DFT results

rev-vdW-DF2//r²SCAN+rVV10 gives the reaction triazole → C2H2N3* + H* (by N-H scission; triazole = 1,2,4-triazole) on bare tungsten(110) (slab cell with a surface area of 1.13 nm²) (remark: r2SCAN+rVV10 missed its lab check on barriers) a reaction barrier from the adsorbed state of 1.17 eV and a TS energy relative to separated reactants of -1.01 eV.

r²SCAN gives the Znᵢ defect in carbon [Fd-3m, cubic] (defect charge of +2) a Zn-C bond length (4 nearest C atoms) of 1.75 Å, a longitudinal force constant ΦL(Zn–C) for the 4 C atoms nearest to Zn of 28.8 eV/Å², a distance from Zn to each of its 5th through 10th closest C neighbors of 1.94 Å and a Zn–C stretching force constant for the 5th to 10th nearest C atoms of 13.0 eV/Å².

RPBE//rev-vdW-DF2 predicts that the reaction Al(C2H5)F2* → AlF2* + C2H5* on Al/Rh-terminated RhAl(110) has an ETS − EIS, with the adsorbed reactant as initial state of 1.04 eV and an apparent activation barrier, referenced to the gas-phase reactant of -0.04 eV.

ωB97M-V//ωB97X-D3(BJ) predicts that gaseous CdI (name: cadmium monoiodide) (remark: not checked against measurements) has a vertical ionisation energy (VIE) of 8.05 eV, an adiabatic IP of 8.04 eV and an adiabatic electron affinity of 2.40 eV.